Computed values

Compound; Space group; Case; Functional; Remark; Net spin on the atom (in its Voronoi cell) [electrons]
monoclinic HfO2; P21/c; Sr on Hf's site next to a vacancy of O, charge +1, spin 1/2, on the O site with 3 Hf at a mean 2.08 Å, about C1 symmetry, nucleus: Hf with 7 O at 2.02 to 2.26 Å, 4.19 Å from the atom with the most spin; DFT-HSE06; this charge is never the stable one; 0.001